Computed values

Crystal  Space group  System  Method  Remark  Result
orthorhombic B1 Ti1 W1  Cmcm  -  PBEsol  doubtful  orientationally averaged unscreened plasma frequency 4.826 eV
trigonal Pb2 S1 Se2 Te1  P3m1  -  r2SCAN+rVV10  -  near-Fermi-level density of states (DOS, window half-width ≈ 0.2 eV) 0.175 states/eV per atom
monoclinic Ga1 Ge2 In2 Sc1 Te6  C2  -  LDA  -  formation energy per atom -0.38 eV per atom
Mg3Cd2HgS6  P3m1  -  PBEsol  -  average electron effective mass 0.17 m0
GaAlSTeSe  P1  -  r2SCAN  -  formation energy per atom -0.77 eV per atom
orthorhombic Si1 Zn3  Pmm2  on the lattice of Cu3Si  PBEsol  -  calculated E_gap 0.00 eV
2H-vanadium(IV) selenide  P6₃/mmc  -  SCAN  -  largest on-site spin moment 1.148 μB
Ru3Pd3Ge2Si  Amm2  -  WC  -  near-Fermi-level density of states (DOS, window half-width ≈ 0.2 eV) 0.684 states/eV per atom